## CaLiAuAl (Cmc2₁), keeping the CaMgAuAl lattice
DFT-r2SCAN results
near-Fermi-level density of states (DOS, window half-width ≈ 0.2 eV): 0.428 states/eV per atom

## NiBi₂ (C2/m), uniaxial strain ε = +2.4% along [001]
vdW-DF2 results
near-Fermi-level density of states (DOS, window half-width ≈ 0.2 eV): 0.487 states/eV per atom

## Sn3S2Te4 (P3m1), on the lattice of Zr3S2Te4
vdW-DF3-opt2 results
near-Fermi-level density of states (DOS, window half-width ≈ 0.2 eV): 0.581 states/eV per atom

## Sr₂SnAgN (P4/mmm)
DFT-HSE06 results
near-Fermi-level density of states (DOS, window half-width ≈ 0.2 eV): 0.496 states/eV per atom
G_VRH: 29.93 GPa
Hill-averaged Young's modulus: 74.80 GPa
C11: 95.95 GPa
C12: 12.54 GPa
C13: 31.48 GPa

## MgTi2C (R3m)
HSE12 results
near-Fermi-level density of states (DOS, window half-width ≈ 0.2 eV): 0.382 states/eV per atom
⟨v_F⟩: 4.767 10⁵ m/s

## Nb₂W₃Al (R3̄m)
DFT-PBEsol results
near-Fermi-level density of states (DOS, window half-width ≈ 0.2 eV): 0.514 states/eV per atom
G_VRH: 101.1 GPa
Hill-averaged Young's modulus: 264.6 GPa
C11: 401.2 GPa
C12: 209.8 GPa
C13: 120.6 GPa

## WFe₂Ni (P4/mmm), 5 GPa
TASK results
near-Fermi-level density of states (DOS, window half-width ≈ 0.2 eV): 0.602 states/eV per atom
⟨v_F⟩: 3.481 10⁵ m/s
spin polarization near the Fermi level: -9.83 %
highest spin magnetic moment among all atomic sites: 1.972 μ_B

## NbWSe4 (Cm)
rVV10 results
near-Fermi-level density of states (DOS, window half-width ≈ 0.2 eV): 0.459 states/eV per atom
G_VRH: 26.91 GPa
Hill-averaged Young's modulus: 68.88 GPa
ν_VRH: 0.280

## Co7In (Fm-3m)
r2SCAN+rVV10 results
near-Fermi-level density of states (DOS, window half-width ≈ 0.2 eV): 0.826 states/eV per atom
spin polarization near the Fermi level: -64.87 %
highest spin magnetic moment among all atomic sites: 1.936 μ_B

## TiRu₂NiAl₂ (Cmmm), keeping the TiRu₂RhAl₂ lattice
optB86b-vdW results
near-Fermi-level density of states (DOS, window half-width ≈ 0.2 eV): 0.276 states/eV per atom

## Cs₂NaCdF₆ (Fm3̄m), (001)-plane biaxial strain: +2.4%
DFT-HSE06 results
near-Fermi-level density of states (DOS, window half-width ≈ 0.2 eV): 0.537 states/eV per atom
E_strained − E_unstrained: -0.998 meV atom⁻¹
average in-plane stress (tensile positive): 1.038 GPa

## TiZnBi (I4/mmm)
optB88-vdW results
near-Fermi-level density of states (DOS, window half-width ≈ 0.2 eV): 0.659 states/eV per atom

## InGa3Sb2As2 (R3m)
r2SCAN+D3(BJ) results
near-Fermi-level density of states (DOS, window half-width ≈ 0.2 eV): 0.022 states/eV per atom

## FeIr₇ (Fm3̄m)
mBEEF results
remark: not the ground state; doubtful
near-Fermi-level density of states (DOS, window half-width ≈ 0.2 eV): 0.736 states/eV per atom

## Ti₅Pt₃ (Cmmm)
WC results
near-Fermi-level density of states (DOS, window half-width ≈ 0.2 eV): 1.315 states/eV per atom

## Mn₄CP (I422)
MS-B86bl results
near-Fermi-level density of states (DOS, window half-width ≈ 0.2 eV): 0.745 states/eV per atom
spin polarization near the Fermi level: 28.40 %
highest spin magnetic moment among all atomic sites: 2.313 μ_B

## HfTaCSb (P63mc)
DFT-r2SCAN results
near-Fermi-level density of states (DOS, window half-width ≈ 0.2 eV): 0.234 states/eV per atom

## RhCu2Al (P4/mmm)
MS-B86bl results
near-Fermi-level density of states (DOS, window half-width ≈ 0.2 eV): 0.263 states/eV per atom
⟨v_F⟩: 6.784 10⁵ m/s

## HfP2 (P4/nmm)
OFR2 results
near-Fermi-level density of states (DOS, window half-width ≈ 0.2 eV): 0.319 states/eV per atom

## Mg₂LaPt₂ (I4/mmm)
vdW-DF-cx results
near-Fermi-level density of states (DOS, window half-width ≈ 0.2 eV): 0.439 states/eV per atom

## Mg₅Ag₃ (Cmmm)
DFT-PBEsol results
near-Fermi-level density of states (DOS, window half-width ≈ 0.2 eV): 0.281 states/eV per atom

## PdIn (P6/mmm)
DFT (LDA) results
near-Fermi-level density of states (DOS, window half-width ≈ 0.2 eV): 0.430 states/eV per atom

## 3R-NbSe2 (R3m)
GFN1-xTB (tight binding) results
remark: doubtful: it relaxed to a cell whose proportions differ from the given one's by over 8%
near-Fermi-level density of states (DOS, window half-width ≈ 0.2 eV): 1.500 states/eV per atom
⟨v_F⟩: 1.227 10⁵ m/s

## Ti₂W₃ (R3̄m), (0001)-plane biaxial strain: +3%
DFT-r2SCAN results
near-Fermi-level density of states (DOS, window half-width ≈ 0.2 eV): 1.098 states/eV per atom
E_strained − E_unstrained: 25.71 meV atom⁻¹
average in-plane stress (tensile positive): 8.253 GPa

## Cu₂RhAl₃ (Cmmm)
DFT-r2SCAN results
near-Fermi-level density of states (DOS, window half-width ≈ 0.2 eV): 0.219 states/eV per atom

## BaMg₂Cu (R3m)
MS-PBEl results
near-Fermi-level density of states (DOS, window half-width ≈ 0.2 eV): 0.674 states/eV per atom
⟨v_F⟩: 4.893 10⁵ m/s

## Au3Li (P4/mmm)
DFT-HSE06 results
near-Fermi-level density of states (DOS, window half-width ≈ 0.2 eV): 0.207 states/eV per atom

## Au₃Ag (Pmm2)
DFT-PBEsol results
near-Fermi-level density of states (DOS, window half-width ≈ 0.2 eV): 0.336 states/eV per atom
⟨v_F⟩: 9.986 10⁵ m/s

## MnNi₃Ga₂ (P3̄m1), (0001)-plane biaxial strain: -0.75%
AM05 results
near-Fermi-level density of states (DOS, window half-width ≈ 0.2 eV): 0.593 states/eV per atom
spin polarization near the Fermi level: -24.01 %
highest spin magnetic moment among all atomic sites: 3.304 μ_B

## In₂B₂N₂SbAs (Cm)
DFT-HSE06 results
near-Fermi-level density of states (DOS, window half-width ≈ 0.2 eV): 0.056 states/eV per atom

## In4BiSb2Se (I-42m)
r2SCAN+D4 results
near-Fermi-level density of states (DOS, window half-width ≈ 0.2 eV): 0.253 states/eV per atom

## V₃Cu (Cmmm), 20 GPa
HSEsol results
near-Fermi-level density of states (DOS, window half-width ≈ 0.2 eV): 0.569 states/eV per atom
⟨v_F⟩: 4.823 10⁵ m/s